First-principles data

* CdSb2 (P21/c), (100) surface: r2SCAN+rVV10 valence band maximum below the vacuum level 4.44 eV
* CsIn3Sb2Te2 (I-4m2), (001) surface: r2SCAN+rVV10 valence band maximum below the vacuum level 2.24 eV
* ScIrS3 (Pnma), (111) surface: r2SCAN valence band maximum below the vacuum level 5.37 eV
* Y2Sc2Te3Se2S2 (P2/m), (10-1) surface: r2SCAN valence band maximum below the vacuum level 5.01 eV
* MgCd2As2 (P-3m1), (10-11) surface: r2SCAN+rVV10 valence band maximum below the vacuum level 4.37 eV
* Na2Cd3SnO6 (Fddd), (103) surface: r2SCAN valence band maximum below the vacuum level 5.07 eV
* Si4C3 (I213), (110) surface: r2SCAN valence band maximum below the vacuum level 4.77 eV
* Mg2Cd2Te3Se (C2), (101) surface: r2SCAN+rVV10 valence band maximum below the vacuum level 5.94 eV